Computed values

We ran DFT (r2SCAN) on InP (space group P63mc) (wurtzite structure, in shear on (0001) along [1-100], other stresses relaxed) and found that its shortest In-P distance (among the unstrained crystal's neighbours, at the highest stress) is 2.51 Å and its longest In-P distance (among the unstrained crystal's neighbours, at the highest stress) is 2.69 Å.